| compound | system | theory | remark | result |
|---|---|---|---|---|
| atomic Cl on Cl-precovered Mo(110) (8.0 Cl/nm²) | 1.12 nm² cell | rev-vdW-DF2 | the layer rearranges into a higher form than its reference, and a lower one may exist | shortest bond from adsorbate Cl to surface Mo 2.50 Å |
| Cl adsorption on bare β-Mo₂N(001) | coverage 0.69 per nm² | rev-vdW-DF2 | the surface is metastable, as it has a lower form; a bond of the surface opens | shortest bond from adsorbate Cl to surface Mo 2.55 Å |
| CH3Cl adsorbed on Si-terminated Mo5Si3(110) | - | rev-vdW-DF2 | - | shortest bond from adsorbate Cl to surface Mo 2.57 Å; longest C-H bond length within the adsorbate 1.10 Å; C-Cl bond length within the adsorbate 1.85 Å |